When the gas-phase protolysis Si(CH3)3(N(CH3)2) + N2H4 → Si(CH3)2(N(CH3)2)(NHNH2) + CH4 is calculated with ωB97M-V//ωB97X-D3(BJ) (remark: this method missed its lab check on activation energies), the activation enthalpy at 298 K relative to the separated reactants on the singlet surface is 187.5 kJ/mol. When trimethylgallium adsorbed on a full inhibitor layer of (dimethylamino)trimethylsilane (bound by SiMe3(NMe2) + H* → SiC3H9* + C2H7N; 2.7 per nm²) on a-Al2O3 (7.2 OH/nm²) (cell footprint 1.11 nm², gas pressure set to 10 Pa) is calculated with transition-state theory on ωB97M-V//r²SCAN+rVV10 (remark: not checked against measurements; one patch of a glass that a learned potential made; the slab has a lower form; with estimated vibrations), the lg θeq for molecular adsorption at 250 °C, with no reactions considered is -6.7. When Mg on Zr's site in monoclinic ZrO2 in P21/c is calculated with r2SCAN (remark: this charge state isn't settled), the Bader charge of the Mg atom in charge state +1 is 1.77 e. We ran r2SCAN on bcc Mo Σ5 (210)[001] symmetrical tilt grain boundary with Mg impurity (most stable solute configuration, Γ = 1/0.89 atoms/nm²) and found that its nearest Mo neighbor distance of the Mg solute is 2.87 Å, its Bader charge of the Mg solute is 1.56 e and its volume of the Voronoi polyhedron around the Mg solute is 19.1 Å^3. We ran DLPNO-CCSD(T)/CBS//B3LYP-D4 plus ωB97M-V/SMD solvation with no outer waters and a literature proton hydration energy on [Si(C2H4NO2)2(OH)2](aq) + H2O ⇌ [Si(C2H4NO2)2(OH)3]⁻(aq) + H⁺(aq) (ligand, in any protonation state: glycinate) (remark: the same calculation in ωB97M-V/SMD missed its lab check; the method's mean absolute error on like measurements is 4.4 log units) and found that its −log Ka at 25 °C is 16.3. We ran ωB97M-V without VV10//ωB97X-D3(BJ) on gaseous Ge(OMe)4 (name: tetramethoxygermane) and found that its permanent dipole moment is 0.02 D. We ran HSE06 ΔSCF on r²SCAN+rVV10 geometries on an F atom (bonded to Si of the surface) of reacted WF6 (split into F5W (on O) and F (on Si)) on dried a-SiO2 with strained, exposed Si atoms and 1.4 free OH groups per nm² (adsorbed at a surface density of 0.69 × 10¹⁴ per cm²) (remark: its lab check passed, but had no case like this; one small patch, and a learned potential made the glass; the surface is metastable, as it has a lower form; other products may be lower) and found that its EB(F 1s) (adsorbate-free surface E_vac = 0, calibrated to one experimental line) is 692.60 eV. We ran PBE0-D3(BJ)/SMD//B3LYP-D4 with no outer waters on the aqueous half-reaction [SnF(OH)5]²⁻ + 2 H⁺ + 2 e⁻ ⇌ [SnF(OH)3]²⁻ + 2 H2O (remark: the same calculation in ωB97M-V/SMD missed its lab check; the method's mean absolute error on like measurements is 0.38 V) and found that its standard electrode potential vs SHE is -0.06 V. When AlN, layered hexagonal, buckling suppressed by constraint, La dopant on 8.33% of cation sites (wz (0001) in-plane lattice, ε∥ = -1%, 1 SQS, Al44La4N48) is calculated with r²SCAN+rVV10, the effective CN of Al is 3.4, the mean bond length around Al is 1.821 Å, the effective CN of La is 3.4, the mean bond length around La is 2.242 Å, the effective CN of N is 3.2 and the mean bond length around N is 1.820 Å. When the reaction SBr(g) + e⁻ → S⁺(g) + Br⁻(g) + e⁻ is calculated with PBE0-D3(BJ)//ωB97X-D3(BJ) (remark: not checked against measurements), the 0 K thermochemical limit for the reaction is 9.78 eV. We ran r²SCAN-D4//ωB97X-D3(BJ) on the gas-phase reaction NiCl2 + N2H4 → Ni(NH2NH)Cl + HCl (remark: the same calculation in ωB97M-V missed its lab check on transition metals' reaction enthalpies; a ground state's spin is unsure) and found that its reaction enthalpy ΔHr (298 K) is 39.3 kJ/mol. When a neutral Cl atom interacting with a neutral Kr atom in vacuum (state: lowest found, energy reference: free atoms) is calculated with scalar-relativistic MP2 (remark: not checked against measurements), the two-body interaction energy at 2.6 Å separation is 0.276 eV and the two-body interaction energy at 2.8 Å separation is 0.108 eV. We ran transition-state theory on ωB97M-V//r²SCAN+rVV10 on the reaction Cl* + AsH3 → AsH2* + HCl on 2×1 reconstruction of the Si0.5Ge0.5 (100) surface terminated with one chlorine per dimerized atom (cell footprint 1.22 nm², gas pressure set to 10 Pa) (remark: r2SCAN+rVV10 missed its lab check on sticking probabilities; one random arrangement of the alloy) and found that its log10 of the net rate per site in s⁻¹ at 150 °C, for this reaction in the absence of competing ones is -10.7, its log10 of the net rate per site in s⁻¹ at 250 °C, for this reaction in the absence of competing ones is -8.4, its log10 of the net rate per site in s⁻¹ at 350 °C, for this reaction in the absence of competing ones is -6.8 and its log10 of the net rate per site in s⁻¹ at 450 °C, for this reaction in the absence of competing ones is -5.7. We ran HSE06 on the (H_i–C_N) defect complex in w-aluminum nitride (most stable configuration of each charge state) (remark: not checked against measurements) and found that its min eig(Pij), elastic dipole tensor, q = +1, EF − E_VBM = 0 (positive for expansion) is 3.0 eV, its elastic dipole P_mid (intermediate eigenvalue, positive for outward expansion of the crystal), charge +1, EF = VBM is 8.4 eV and its largest principal value of the elastic dipole tensor in charge state +1 with the Fermi level at the VBM (positive for lattice expansion) is 10.2 eV. When one H atom on free-standing graphene with a single C vacancy is calculated with transition-state theory on HSE06-D3(BJ) on r²SCAN+rVV10 geometries (remark: not checked against measurements; only between two bound sites, not for getting free; leaving the opening costs more; rough, by a factor of ten or more; no tunnelling), the base-10 logarithm of the through-sheet barrier-crossing rate in s⁻¹ (from the landing position, 25 °C) is 5.4 and the base-10 logarithm of the through-sheet barrier-crossing rate in s⁻¹ (from the landing position, 400 °C) is 9.8. We ran HISS on V_O defect in amorphous InGaZnO4 with a low density of 5.53 g/cm³ (168-atom cell, configuration 7) (remark: a learned potential made the glass; not checked against measurements; the highest saddle's energy is only estimated) and found that its percolation threshold energy for long-range hopping above the most stable site, charge state +2 is 1.82 eV. When Ru_N in niobium nitride (NbN) in P-6m2 is calculated with optB86b-vdW on r²SCAN geometries (remark: not checked against measurements; may not be converged with the cell's size), the solution energy of Ru relative to bulk Ru and N2 is 9.93 eV. We ran r²SCAN-D4//PBE0-D3(BJ) on the gas-phase reaction Ti(NEtMe)4 + HF → TiF(NEtMe)3 + HNEtMe (remark: not checked against measurements; the reactants first form a complex; the barrier from the reactants' complex may be much higher) and found that its single-step enthalpy of the transition state relative to separated reactants at 298 K is -52.3 kJ/mol. When an O vacancy near the interface of amorphous HfO2 on amorphous In2O3 (1.6 Å into the amorphous In2O3 from interface 2, at a site bonded to 4 In) is calculated with HSE06 (remark: one site in one model; shallow levels aren't counted; a nearby site is lower; a lower state of another sort isn't counted; a lower structure may be missing), the stable charge state across the a-In2O3 band gap is 2 e. We ran rev-vdW-DF2 with HSE06 band edges on N on Se's site in GeAsSe in Pnna (with the pure elements as reservoirs) (remark: not checked against measurements) and found that its defect formation energy with EF halfway between the VBM and CBM is 2.06 eV and its defect charge state q (EF at midgap) is -1 e. When polar orthorhombic (Pca21) ZrO2 with Sr on 6.25% of the cation sites and compensating vacancies on 3.12% of the O sites, with the dopants filling adjacent cation planes in turn, normal to the polar phase's c axis (stress-free, Zr30Sr2O62 cell) is calculated with r²SCAN+rVV10, the volume per cation is 34.42 Å^3 and the ⟨δ_polar⟩ of the anions from fluorite sites is 0.285 Å. We ran HSE06-D3(BJ)//r²SCAN+rVV10 on the reaction SiH4(g) → SiH3* + H* (dissociative adsorption; SiH3 goes to the C atom and H to the Si atom) at an atom of a step's edge and a top atom bonded to it (bare C and bare Si) on H-precovered 4H-SiC(0001) surface with bilayer steps, bare only where the reaction needs open sites (2.62 nm² slab cell) (remark: r2SCAN+rVV10 missed its lab check on barriers) and found that its activation barrier from the adsorbed state is 0.09 eV, its ETS relative to separated reactants is -0.47 eV and its energy barrier of the reverse step is 2.41 eV. When Zn_i in tantalum(V) nitride (Ta3N5) in Cmcm (atoms exchanged with reservoirs of the pure elements) is calculated with rev-vdW-DF2 with HSE06 band edges (remark: a lower state may be missing; not checked against measurements), the defect formation energy with EF halfway between the VBM and CBM is -0.11 eV and the defect charge state q (EF at midgap) is 2 e. We ran transition-state theory on HSE06-D3(BJ)//r²SCAN+rVV10 on bis(cyclopentadienyl)ruthenium adsorbed on a-TiO2 (4.1 OH/nm²) (lateral cell area: 1.46 nm²) (remark: not checked against measurements; one patch of a glass that a learned potential made) and found that its Arrhenius activation energy for molecular desorption (250 °C) is 1.12 eV, its lg(k_des/s⁻¹), molecular desorption, T = 150 °C is 3.1, its lg(k_des/s⁻¹), molecular desorption, T = 250 °C is 5.6, its lg(k_des/s⁻¹), molecular desorption, T = 350 °C is 7.3 and its lg(k_des/s⁻¹), molecular desorption, T = 450 °C is 8.5. When an O vacancy with added N near the interface of amorphous SiO2 on amorphous InGaZnO4 (model 2) (2.3 Å into the amorphous InGaZnO4 from interface 1) is calculated with HSE06 (remark: one site in one model; includes a wider rearrangement of the stack; not checked against measurements), the energy required to remove the N atom to a free neutral atom at fixed defect charge +1 is 4.60 eV and the energy required to remove the N atom to a free neutral atom at fixed defect charge 0 is 4.28 eV. We ran harmonic transition-state theory on RPBE//rev-vdW-DF2 on the reaction TiI4* + Si* → TiI3* + SiI* on Si/Ti-terminated C54-TiSi2(131) (axes a < b < c) (remark: close to its periodic image, so may depend on the cell's size) and found that its common logarithm of the rate constant of the forward reaction in s⁻¹ per site, at 200 °C and unit coverages is 1.2, its common logarithm of the rate constant of the forward reaction in s⁻¹ per site, at 300 °C and unit coverages is 3.1 and its common logarithm of the rate constant of the forward reaction in s⁻¹ per site, at 400 °C and unit coverages is 4.5. We ran rev-vdW-DF2 with HSE06 band edges on La_Si in zircon (ZrSiO4) (atoms exchanged with reservoirs of the pure elements) (remark: not converged with the cell's size; not checked against measurements) and found that its defect formation energy with EF halfway between the VBM and CBM is 4.16 eV and its defect charge state q (EF at midgap) is -1 e. When the (H_i–V_Ge) defect complex in germanium-I (net spin moment: 0 μB for charge -1, 1 μB for charge -2) is calculated with HSE06 (remark: the spin is unsure; such values missed their lab check), the full width at half maximum of the emission band at 0 K for electron capture at charge -1 is 0.07 eV and the free-to-bound emission linewidth at 0 K (hole capture in charge state -2) is 0.04 eV. When the (O_P–N_P) defect complex in zinc-blende indium phosphide (charge 0, Cs symmetry, atom: the defect's O, with 3 In as neighbours) is calculated with r2SCAN, the on-site IFC along the stiffest principal axis (rest of the lattice fixed) is 8.72 eV/Å², the middle eigenvalue of the on-site force-constant matrix with all other atoms held fixed is 8.12 eV/Å² and the on-site IFC (softest axis, other atoms fixed) is 1.78 eV/Å². We ran PBEsol on O on S's site next to W on Mo's site in 2H-MoS2 in P63/mmc (2H polytype, at the measured lattice, charge 0, Cs symmetry, local vibrational mode: the highest of 3) and found that its harmonic frequency ω is 545 cm-1. When the gas-phase dissociative ionization e⁻ + GeCl2(NMe2) → GeCl(NMe2) + Cl⁺ + 2 e⁻ is calculated with B2GP-PLYP-D3(BJ)//ωB97X-D3(BJ) (remark: not checked against measurements), the 0 K thermochemical limit for the reaction is 14.83 eV. We ran r²SCAN+rVV10 on a single Sr atom on free-standing graphene with a six-atom hole (one ring) (remark: not checked against measurements; the atom falls into the opening, which then holds it; leaving the opening costs more) and found that its penetration barrier through the sheet from the landing site is 0.00 eV.